Computed values

Crystal; Symmetry; System; Functional; Result
Zr2FeSi2; C2/m, no. 12; (010) surface, 5.8-Å-thick slab; r²SCAN; "mean distance to the nearest neighbour 2.488 Å; distance between the film's outermost nuclei 4.191 Å; shortest distance between two atoms 2.342 Å"
yttrium vanadate; I4_1/amd, no. 141; -; LAK; hole mass (harmonic mean over directions) 4.269 m_e